Computed values

r²SCAN run on CuAl2Si2O7F2 in #62 finished: Cu RMS displacement per axis at 298 K = 0.072 Å, Al RMS displacement per axis at 298 K = 0.059 Å, Si RMS displacement per axis at 298 K = 0.055 Å, O RMS displacement per axis at 298 K = 0.070 Å, F RMS displacement per axis at 298 K = 0.082 Å
r²SCAN run on Cu3In3O8 in #14 finished: Cu RMS displacement per axis at 298 K = 0.074 Å, In RMS displacement per axis at 298 K = 0.068 Å, O RMS displacement per axis at 298 K = 0.078 Å
r²SCAN+U run on CrSnO2 in #194 finished: Cr RMS displacement per axis at 298 K = 0.059 Å, Sn RMS displacement per axis at 298 K = 0.088 Å, O RMS displacement per axis at 298 K = 0.070 Å
r²SCAN+rVV10 run on cadmium(II) selenide (CdSe) in #176 finished: Cd RMS displacement per axis at 298 K = 0.199 Å, Se RMS displacement per axis at 298 K = 0.184 Å